Calculated properties

- Cu2CdSiS2Se2 in C2, Tl substituting for Cd, 1 in 4: TASK theoretical largest Eg near the Fermi energy 0.635 eV, theoretical energy gap between occupied and unoccupied states 0.000 eV
- trigonal Zr2TiSn2Se10 in P3m1, No. 156, neutral tin-on-zirconium antisite defect (SnZr) (site 1 of 2), 45-atom supercell: HSE06+D3(BJ) theoretical largest Eg near the Fermi energy 0.421 eV, theoretical energy gap between occupied and unoccupied states 0.421 eV
- rhombohedral ScGa3Al2N6 in R3, No. 146: r²SCAN50 theoretical largest Eg near the Fermi energy 6.906 eV, theoretical energy gap between occupied and unoccupied states 6.906 eV
- tetragonal LuBi2O4I in P4/mmm, No. 123, ytterbium at the lutetium position (YbLu), 1-in-4 replacement: DFT-HSE06 (remark: 4f levels left out) theoretical largest Eg near the Fermi energy 2.285 eV, theoretical energy gap between occupied and unoccupied states 0.000 eV
- monoclinic KBiO2 in C2/c, No. 15, lead at the bismuth position (PbBi), 1-in-8 replacement: DFT-PBEsol theoretical largest Eg near the Fermi energy 1.450 eV, theoretical energy gap between occupied and unoccupied states 0.000 eV
- tetragonal CdIn2O4 in I4_1/amd, No. 141: DFT-HSE06 theoretical largest Eg near the Fermi energy 2.547 eV, theoretical energy gap between occupied and unoccupied states 2.547 eV
- orthorhombic ZnGaNO in Pca2_1, No. 29, phosphorus at the nitrogen position (PN), 1-in-8 replacement: DFT (LDA) theoretical largest Eg near the Fermi energy 1.039 eV, theoretical energy gap between occupied and unoccupied states 1.039 eV
- orthorhombic Sc2MnTeO8 in Cmmm, No. 65, selenium at the tellurium position (SeTe), 1-in-4 replacement: PBEsol0 theoretical largest Eg near the Fermi energy 3.025 eV, theoretical energy gap between occupied and unoccupied states 3.025 eV, net spin magnetization integrated over the cell 12 μ_B, maximum atom-resolved spin moment 2.739 μ_B
- orthorhombic Al2O3 in Pbcn, No. 60, tellurium at the aluminum position (TeAl), 1-in-16 replacement: DFT-HSE06 theoretical largest Eg near the Fermi energy 2.395 eV, theoretical energy gap between occupied and unoccupied states 1.870 eV, net spin magnetization integrated over the cell 1 μ_B, maximum atom-resolved spin moment 0.214 μ_B [lab value: undoped Al2O3 (phase not stated): band gap 8.86 eV (perpendicular)]
- monoclinic ordered YSc1.5Ga0.5N3 in C2/m, No. 12, neutral oxygen interstitial (O_i), 36-atom supercell: DFT-HSE06 theoretical largest Eg near the Fermi energy 1.848 eV, theoretical energy gap between occupied and unoccupied states 1.848 eV
- rhombohedral ordered Cs1.5Li1.5As in R-3m, No. 166, cadmium at the lithium position (CdLi), 1-in-12 replacement: DFT-HSE06 theoretical largest Eg near the Fermi energy 1.655 eV, theoretical energy gap between occupied and unoccupied states 0.000 eV
- orthorhombic Cu2CdSiSe4 in Pmn2_1, No. 31, bismuth at the cadmium position (BiCd), 1-in-4 replacement: DFT-PBEsol (remark: doubtful) theoretical largest Eg near the Fermi energy 0.487 eV